Computed values

[r2SCAN ΔSCF on r2SCAN+rVV10 geometries] (0001)-oriented wurtzite-phase ZnO, surface-hydroxylated to 5.6 bridging OH groups/nm², surface Zn atom (bonded to 4 O; 1.3 Å below the adsorbate-free surface's top heavy atom) beside intact adsorbed H2S, coverage 0.92 per nm² (remark: its lab check passed, but had no case like this; the slab has an unscreened polarization field; the slab's own field lowers the top's lines by roughly 0.2 eV against the substrate's; its calibration, in a metal, may not carry over; at best metastable, as a reacted form is lower; a bond of the surface opens): Zn 2p3/2 BE (vs. E_vac of the adsorbate-free surface, one-point calibration to experiment) = 1024.72 eV